Calculated properties

At the harmonic transition-state theory on r2SCAN+rVV10//rev-vdW-DF2 level, surface decomposition of SiI2OH* to SiIOH* + I* on the Si termination of tetragonal-phase MoSi2(112) (remark: the same calculation in rev-vdW-DF2 missed its lab check on barriers) shows a 200 °C forward rate constant, log10(k/s⁻¹) of 10.4, a 300 °C forward rate constant, log10(k/s⁻¹) of 10.8, a 400 °C forward rate constant, log10(k/s⁻¹) of 11.0 and a log10 k_b (s⁻¹ per site, unit coverages) at 300 °C of 7.9.

At the transition-state theory on r2SCAN+rVV10 level, tetrakis(tert-butoxo)hafnium adsorbed on a full inhibitor layer of butanal (bound by butanal → C4H7O* + ½ H2; 3.8 per nm²), less one molecule per cell, on Ru(0001) (clean surface) (in-plane cell area 1.57 nm²) (remark: not checked against measurements; the inhibitors move aside, over an unknown barrier; with estimated vibrations) shows an activation energy for molecular desorption from the Arrhenius equation at 250 °C of 1.15 eV, a base-10 logarithm of the Arrhenius A factor for non-dissociative desorption in s⁻¹ at 250 °C of 20.8, a log10 of the rate constant for non-dissociative desorption in s⁻¹ at 150 °C of 7.1, a log10 of the rate constant for non-dissociative desorption in s⁻¹ at 250 °C of 9.7 and a log10 of the rate constant for non-dissociative desorption in s⁻¹ at 350 °C of 11.5.

According to r2SCAN ΔSCF on r2SCAN+rVV10 geometries, an O atom (bonded to C; 6.2 Å above the adsorbate-free surface's top heavy atom) of intact adsorbed Mo(CO)6 on bare TiN(100) (coverage 0.86 per nm²) (remark: not checked against measurements; a charge-transfer final state, so the main line may lie higher) has an O 1s XPS chemical shift (work function of the adsorbate-free surface added) from O bound to C in gas-phase molybdenum hexacarbonyl of -3.84 eV and a final-state (screening) part of the O 1s shift (relative to O bonded to C in gaseous hexacarbonylmolybdenum, after adding the adsorbate-free surface's work function) of -2.41 eV.

At the rev-vdW-DF2//r2SCAN+rVV10 level, the reaction OH* + pyrrole → NC4H4* + H2O on amorphous Al2O3 with 7.2 OH per nm² (1.11 nm² cell) (remark: not checked against measurements; one patch of a glass that a learned potential made; other bonds change too; the slab has a lower form) shows a reaction energy from the separated reactants to the adsorbed products of 0.10 eV, a ΔE_r for non-interacting reactants going to non-interacting products of 1.04 eV and a ΔE_des (gaseous product) of 0.94 eV.

At the ωB97M-V/C-PCM//B3LYP-D4 level, the aqueous cleavage of the Si-Ge bond of Si(OSiH3)2(GeH3)-GeH3 (a cluster model of SiGe under its native oxide) by water (adduct-free direct route in pure H₂O, 3 explicit waters in addition to the reactants) (remark: this method missed its lab check; in ωB97M-V/SMD it lies below a neighboring minimum, so is no barrier from that side) shows a relative Gibbs energy of TS2 (hydrogen transfer, 25 °C, separated reactants as zero) of 52.3 kJ/mol.

At the HISS level, an O vacancy–N complex near the amorphous Al2O3/bixbyite In2O3(001) interface (in the amorphous Al2O3, 5.2 Å away from interface 1) (remark: one site in one model; the defect moves or rebonds away from this site; includes a wider rearrangement of the stack; not checked against measurements) shows an energy required to remove the N atom to a free neutral atom at fixed defect charge +1 of 4.38 eV.

According to rev-vdW-DF2, CHC adlayer on the Mo(110) surface (slab cell with a surface area of 1.12 nm²) (remark: a forced packing, past saturation) has an average formation energy per adsorbed species at 8.0 per square nanometre, relative to CH4 and H2 in the gas phase of 1.94 eV.

According to r2SCAN, an O atom (bonded to 1 In and 3 Zn at 2.04 to 2.12 Å) in In-Zn-O in the amorphous phase (In:Zn at. ratio 1:3) (undefected host, quenched structure no. 3) (remark: such values missed their lab check; a learned potential made the glass) has a ¹⁷O QCC (C_Q) of -2.32 MHz and a quadrupolar asymmetry of 0.32.

According to rev-vdW-DF2, solid Ga(iPr-guan)(NMe2)2 (molecular solid, P21/c, 4 f.u. per primitive cell) has an average length of the Ga–N bonds of 1.937 angstrom, a shortest intermolecular H···H distance of 2.19 angstrom, an intermolecular d_min(C···H) of 2.80 angstrom, an intermolecular d_min(N···H) of 2.71 angstrom and an intermolecular d_min(Ga···C) of 4.39 angstrom.

According to r2SCAN+rVV10, the reaction Al-O + H2O → Al-OH + H-O of one molecule with one Al-O bond in amorphous phase of Al3O3N (lowest-lying among such bonds considered) (remark: this method missed its lab check on reaction energies; a learned potential made the glass; the search is unsure in glasses with a metal) has a ΔE_rxn (vs. free molecule + empty glass, negative = favourable) of -1.03 eV.

According to ωB97M-V//ωB97X-D3(BJ), gaseous GaH(OtBu) (name: (tert-butoxo)hydridogallium) has a change in cation energy upon geometry optimization from the neutral structure of -1.13 eV and an energy of the optimised anion relative to the vertically formed anion of -0.48 eV.

According to transition-state theory with Eckart tunneling on r2SCAN-D4//ωB97X-D3(BJ), the gas-phase addition MoO2I2 + SiH4 → MoH(O)(SiH3O)I2 (remark: not checked against measurements; may be far slower at low pressure) has a log10 of the bimolecular rate constant in cm³/(molecule·s) at 100 °C (high-pressure limit) of -25.0, a log10 of the bimolecular rate constant in cm³/(molecule·s) at 200 °C (high-pressure limit) of -22.5, a log10 of the bimolecular rate constant in cm³/(molecule·s) at 300 °C (high-pressure limit) of -20.9 and a log10 of the bimolecular rate constant in cm³/(molecule·s) at 400 °C (high-pressure limit) of -19.7.

According to r2SCAN on r2SCAN+rVV10 geometries, substitutional Fe on the Ti site at the 180° domain wall lying in the (100) plane of tetragonal BaTiO3 (a, b lattice-matched to SrTiO3, defect charge -1 e, position (0.5, 0.5, 0.5) in fractions of the non-polar parent unit cell, 1 defect/65 Å² of domain wall, wall constrained to stay flat while moving) (remark: not checked against measurements) has a domain-wall motion barrier without the defect, for the same wall area of 0.312 eV.

According to HSE06 ΔSCF on r2SCAN+rVV10 geometries, a surface Si atom (bonded to 3 Si, and to C of the adsorbate; 0.5 Å below the adsorbate-free surface's top heavy atom) beside intact adsorbed Mo(CO)6 on bare Si(100), with buckled dimers (p(2×2)) (coverage 0.85 per nm²) (remark: its lab check passed, but had no case like this; at best metastable, as a reacted form is lower) has a BE(Si 2p3/2) relative to E_vac of the surface prior to adsorption (single-line experimental calibration) of 104.36 eV and a Si 2p3/2 chemical shift referenced to the substrate's own Si 2p3/2 line of 0.07 eV.

According to PBEsol ΔSCF on r2SCAN geometries, Ga on As's site in CuAu-I ordered InGaAs2 [P-4m2] (In and Ga in alternate (001) planes (the real alloy is mostly random), charge 0, atom: In with 3 As at 2.61 to 2.74 Å and 1 Ga at 2.75 Å, 2.7 Å from the defect) (remark: such values missed their lab check, which had only other elements; one k-point can split like atoms by about 0.3 eV; less sure, as charge may have moved towards the hole) has an In 3d binding energy shift with respect to the pristine bulk of -0.14 eV.

At the harmonic transition-state theory on optB88-vdW//rev-vdW-DF2 level, the ligand-elimination step Pt(CH3)* + H* → Pt* + CH4* on Pt(111) (remark: the same calculation in rev-vdW-DF2 missed its lab check on barriers; the saddle is only one stage's, and another may be higher; DFT didn't follow the whole path) shows a log10 of the forward rate constant in site⁻¹ s⁻¹ at 200 °C and unit coverages of 8.3, a log10 of the forward rate constant in site⁻¹ s⁻¹ at 300 °C and unit coverages of 9.2, a log10 of the forward rate constant in site⁻¹ s⁻¹ at 400 °C and unit coverages of 9.9 and a log10 k_b (s⁻¹ per site, unit coverages) at 300 °C of 10.4.